baddeleyite (zirconium(IV) oxide), fluorine interstitial defect next to a fluorine-on-oxygen substitution, charge +1, spin 1/2, on the O site with 3 Zr at a mean 2.09 Å, about C1 symmetry, nucleus: Zr with 7 O at 2.06 to 2.32 Å and 1 F at 2.18 Å, 2.24 Å from the atom with the most spin by r2SCAN on HSE06 geometries (remark: the isotropic part is numerically unsure by about 3 MHz; the isotropic part lacks core polarization; in a test radical the isotropic part was over 25% off the all-electron value) -> isotropic component of the ⁹¹Zr hyperfine tensor 2.36 MHz